{"formula": "vanadium aluminum carbide", "sg": "P63/mmc", "case": "Na substitutional on vanadium", "xc": "PBEsol on r²SCAN geometries", "remark": "not checked against measurements", "solution energy (against bulk Na and bulk V) [eV]": 4.31}
{"formula": "ditungsten carbide", "sg": "P-31m", "case": "one N atom captured by the W monovacancy, N next to 5 W and 2 C, including the vacancy's formation, N taken from NH3 with release of H2, removed W referred to the pure element", "xc": "r2SCAN", "remark": "not checked against measurements", "solution energy (without zero-point energy) [eV]": 2.35, "solution energy (with zero-point energy) [eV]": 1.93}